Computed values

Within HSE06, the C$_\text{i}^{0}$ defect in Mg$_{3}$IrZn$_{8}$ (space group Cm) (36-atom cell) is found to have a mean density of states in a window of roughly ±0.4 eV centred on E$_{F}$ of 0.203 states/eV per atom.
The V$_\text{Al}^{0}$ defect in Ta$_{3}$Ru$_{2}$Al (space group P4/mmm) (24-atom cell) was studied in r²SCAN, where its mean density of states in a window of roughly ±0.4 eV centred on E$_{F}$ equals 0.617 states/eV per atom.